r2SCAN+rVV10 gives the reaction Ta-N + HCl → Ta-Cl + H-N of one molecule with one Ta-N bond in Ta$_{3}$N$_{5}$ in non-crystalline form (one representative 2.04 Å bond, the attacked tantalum having 5 N neighbours and the leaving N having 4 Ta neighbours at 97°, 98° and 140° from the bond, before exposure to the molecule) (remark: a learned potential made the glass) a net Bader charge of the tantalum atom under attack of 2.53 e and a Bader charge of the leaving nitrogen of -1.60 e.